- ordered Hf0.5Zr0.5N (P6_3/mmc): PBEsol C33 504.8 GPa, C44 190.6 GPa, Poisson's ratio (Voigt–Reuss–Hill average) 0.217, polycrystalline longitudinal sound velocity 7.010 km s⁻¹, shear sound speed (polycrystalline) 4.216 km s⁻¹, Debye temperature derived from elastic moduli 612.9 K
- ZrFeNiSi2 (I-4m2): MACE-MPA-0 (machine-learned potential) lowest Γ-point phonon frequency excluding acoustic modes (imaginary reported as negative) 123.2 cm^-1